Experiment gives Cu2O (phase not stated) a hole mass of 0.58 m_e (polaron mass, lighter of two hole masses, at 5 K or lower, cyclotron resonance). Cu2O in Fd-3m was studied in r2SCAN, where its electron density of states mass equals 1.1 m_e, its effective density of conduction states at 300 K equals 2.7e+19 per cm³, its distance to the next conduction band equals 3.16 eV, its hole mass equals 1.7 m_e, its hole density of states mass equals 3.3 m_e and its effective density of valence states at 300 K equals 1.5e+20 per cm³. La2W3Si4 in P21/c was studied in r2SCAN, where its states at the Fermi level equals 0.37 per eV per atom. Within r2SCAN, Sc2TiRh3 in P4/mmm (remark: metallic, and in good metals electrons carry most of the heat) is found to have an electronic thermal conductivity by Wiedemann Franz at 300 K of 25 W/(m K), a bulk over shear modulus of 3.26, a longitudinal sound speed of 5.38 km/s, a transverse sound speed of 2.51 km/s, a mean sound speed of 2.83 km/s, a Debye temperature of 334 K and a minimum lattice thermal conductivity of 0.91 W/(m K). Sr2Cu4BiAs3 in P-4m2 was studied in r2SCAN, where its quadrupole coupling size (Bi) equals 745 MHz and its highest NQR line (Bi) equals 124 MHz. AlIrBr6 in C2 was studied in r2SCAN+rVV10 shifted to the HSE06 gap, where its onset of direct absorption at 1 per μm equals 3.41 eV, its calculated onset above band gap equals 0.20 eV, its onset of direct absorption at 10 per μm equals 3.56 eV, its direct absorption at 589 nm equals 0.00 per μm and its efficiency of an ideal solar cell 0.5 μm thick by direct absorption equals 1.7 %. Within r2SCAN, Nb9Mn4Ge in I4/mcm is found to have a states at the Fermi level per eV per atom of its element (Nb 4d) of 0.72, a states at the Fermi level per eV per atom of its element (Mn 3d) of 0.54, a states at the Fermi level per eV per atom of its element (Ge 4s) of 0.012 and a states at the Fermi level per eV per atom of its element (Ge 4p) of 0.091. Within r2SCAN, ZrAu9 in C2/m is found to have a nearest neighbours (Au–Au) of 2.87 Å and a nearest neighbours (Zr–Au) of 2.91 Å. Ho5Si3B in P63/mcm was studied in r2SCAN, where its volume equals 22 Å³ per atom.